DFT results

crystal, space group, theory, result
Sc3Ni7P4, C2/m, r2SCAN, average volume of scandium atoms by Bader partitioning 9.8 Å3; average volume of nickel atoms by Bader partitioning 11.9 Å3; average volume of phosphorus atoms by Bader partitioning 16.1 Å3
cubic GaPtZr6, Pm-3, r2SCAN, average volume of zirconium atoms by Bader partitioning 18.1 Å3; average volume of platinum atoms by Bader partitioning 29.8 Å3; average volume of gallium atoms by Bader partitioning 25.0 Å3